(010)-oriented LaO$_2$ surface in C2/m, 6.1 Å thick layer by PBEsol → electron affinity χ 1.23 eV
HfTiMo$_2$N$_4$ in C2/m, neutral V$_{Hf}$, 32-atom simulation cell by HSEsol → DOS within ~0.4 eV of E$_F$ 0.354 states/eV per atom